DFT results

gas-phase dissociative electron attachment e⁻ + AlCl(NHtBu) → AlCl⁻ + NHtBu / r2SCAN-D4//ωB97X-D3(BJ) (remark: not checked against measurements) / thermochemical threshold Eth(0 K) 2.06 eV